α-cristobalite SiO2(101) with 4.9 single silanols per nm², C atom (in C5H5Mg; bonded to H, 2 C and Mg; one of 5 alike) of the adsorbed product of the step O-H* + MgCp2 → O-Mg(C5H5)* + CpH, coverage 0.61 per nm² | PBEsol ΔSCF on r²SCAN+rVV10 geometries (remark: its lab check passed, but had no case like this; the product may have lower forms) | C 1s core-level binding energy (CLBE, from the surface's pre-adsorption vacuum level, aligned to one measured peak): 289.68 eV